* PdIn [Pm3̄m]: PBEsol cell volume per atom 17 Å³/atom
* AlHfSi [P3₂12]: PBEsol cell volume per atom 17 Å³/atom
* Al₂NbMo [P4/mmm]: MS1 cell volume per atom 16 Å³/atom
* InZnSc₂ [Fm3̄m]: HISS cell volume per atom 21 Å³/atom
* ZnSrBaGe [Amm2]: HSE06 cell volume per atom 33 Å³/atom
* NbWSiC3 [P3m1]: r2SCAN+rVV10 cell volume per atom 12 Å³/atom
* luzonite-type In₀.₂₅Ga₀.₇₅P: PBEsol cell volume per atom 21 Å³/atom
* HgK₂Se₂ [I4/mmm]: PBEsol cell volume per atom 37 Å³/atom